Calculated properties

According to r²SCAN+rVV10, GeH4 adsorbed on a-HfO2 with an OH site density of 6.7 sites/nm² (1.19 nm² cell) (remark: one patch of a glass that a learned potential made) has a shortest distance from the molecule's H to the surface's Hf of 2.61 Å and a Bader charge of the adsorbate of 0.01 e.